Computed values

| compound | space group | system | method | remark | result |
|---|---|---|---|---|---|
| MnAu2Sn6 (001) surface | Immm | 21.4 Å film | optB88-vdW | doubtful: it includes the strain energy of another functional's geometry | surface formation energy 0.6 J/m2 |
| CuInSn2 | P4/mmm | (110) surface, 11.3 Å film | vdW-DF3-opt1 | - | N(E) within ~0.2 eV of E_F 0.504 states/eV per atom |
| Cr4Al | - | (110) slab, about 9 Å thick ({310} on the underlying cubic axes), with Mo for the outermost Cr | HISS | - | vacuum work function 3.6 eV |
| Ag8Cu | R-3 | - | r2SCAN meta-GGA | - | length of lattice vector a 4.973 angstrom; lattice parameter c 21.05 angstrom; mass density 10.24 g/cm^3; mean nearest-neighbour (NN) spacing 2.833 angstrom; shortest interatomic distance 2.829 angstrom |
| KLaTa2O6 | Fm-3m | Ca-for-K substitution (CaK), 1 in 4 | r2SCAN+rVV10+SOC | - | substitution energy E_sub 0.1 eV |
| Mg3Zn18S9P2Te10 | Cm | far pair | PET-OMAD-S+D3(BJ) (machine-learned potential) | doubtful: the cells may differ in a second way, such as a distortion that only some of them made, so their differences needn't come from the stated change | pair association energy (negative favors association) 0.311 eV |
| In8Te2Se3S3 | Pm | neutral missing S atom (VS) (site 2 of 3), 32-atom cell | r2SCAN+D3(BJ) | - | computed widest DOS gap near the Fermi level E_F 0.511 eV; computed highest occupied to lowest unoccupied eigenvalue gap 0.511 eV |
| SnTe2 | P63mc | I-for-Te substitution (ITe) (site 1 of 2), 1 in 16 | DFT-LDA | - | N(E) within ~0.4 eV of E_F 0.513 states/eV per atom |
| Y3AgAl3Ge2 | P-62m | (10-10) surface, 18.1 Å film | r2SCAN meta-GGA | - | computed E_g 0.0 eV |
| Ta4NbW5 | P4/mmm | (101) surface, 9.4 Å film | r2SCAN meta-GGA | - | surface formation energy 3.6 J/m2 |
| Pt4AgCu5 | - | (101) slab, about 8 Å thick ({501} on the underlying tetragonal axes), with Co for the outermost Cu | DFT (PBEsol) | - | magnetic moment 0.2 μB per atom |
| Tl3GaS4 | I422 | - | r2SCAN meta-GGA | doubtful: the cell and its end members may not have kept one structure | energy relative to the composition-weighted average of TlS and GaS in their I4/mcm forms 177.2 meV/atom |